DFT results

r2SCAN+rVV10 shifted to the HSE06 gap run on Re2SeS3 in P-1, #2 finished: RI (long-wavelength limit) = 3.41, optical dielectric constant = 11.6, 589 nm refractive index = 4.08, optical anisotropy Δn in the long-wavelength limit = 0.849, birefringence value (Δn) at λ = 589 nm = 1.596, E_onset (direct absorption, α = 1/μm) = 1.69 eV
r2SCAN+U run on Na2CaWF8 in Pmmm, #47 finished: abs(m_spin) on W (SOC) = 1.02 Bohr magnetons, spin contribution to the total magnetic moment with SOC = 1.97 μB per formula unit